Calculated properties

Formula, Space group, experiment, Theory, Result
rhombohedral sodium lithium cadmium chloride (NaLiCd2Cl6), R3, -, r2SCAN with spin–orbit coupling, valence-band spin splitting 11 meV; CB spin splitting 0.00 meV
hcp Re, P63/mmc, "bulk modulus = 372 GPa (298 K, isothermal)", r2SCAN, bulk modulus B0 388 GPa
monoclinic K2PdS4C4N4, P21/c, -, r2SCAN, mean atoms-in-molecules (AIM) charge on K 0.88 e; mean atoms-in-molecules (AIM) charge on Pd 0.42 e; mean atoms-in-molecules (AIM) charge on C 0.59 e; mean atoms-in-molecules (AIM) charge on N -1.37 e; mean atoms-in-molecules (AIM) charge on S 0.23 e
monoclinic Y-Cu-Au-Sn compound Y2CuAuSn2, Pm, -, r2SCAN, mean atoms-in-molecules (AIM) charge on Y 1.71 e; mean atoms-in-molecules (AIM) charge on Cu -0.85 e; mean atoms-in-molecules (AIM) charge on Au -1.55 e; mean atoms-in-molecules (AIM) charge on Sn -0.51 e
Y4SnCSb, Cmcm, -, r2SCAN, DOS at the Fermi level 0.58 per eV per atom
hexagonal Ca-Ir-Al compound Ca2Ir7Al12, P-6, -, r2SCAN, hyperbolic bandwidth 0.00 eV; ⟨ε2^inter⟩ (800–2500 nm) 34
tetragonal zirconium rhodium zinc germanide (ZrRh4Zn2Ge), P4/mmm, -, r2SCAN, volume 14.3 Å^3/atom
monoclinic Ba-Sr-Au compound Ba2Sr3Au2, C2/m, -, r2SCAN, average volume of barium atoms by Bader partitioning 43.5 Å³; average volume of strontium atoms by Bader partitioning 35.3 Å³; average volume of gold atoms by Bader partitioning 52.3 Å³